Calculated properties

Calculations on gaseous Pd(OH)(Me-amd)⁺ (doublet, cation of: (N,N'-dimethylacetamidinato)(hydroxo)palladium) with ωB97M-V//ωB97X-D3(BJ) yield a ΔE<sub>elec</sub> (quartet − doublet) of 0.52 eV.